Computed values

RPBE on r2SCAN+rVV10 geometries run on Rh(001)/P4mm-PbZr0.5Ti0.5O3(001)/Rh(001) junction in short circuit, 17-cation-layer film ending in PbO, ordered cation arrangement, fcc Rh coherently strained to the film, monodomain (remark: the same calculation in r2SCAN+rVV10 missed its lab check; the electrode is strained by up to 6.0%; an interface reacted; includes any change in the interface's bonding) finished: Φ_n(P away from electrode) − Φ_n(P toward electrode) = -0.01 eV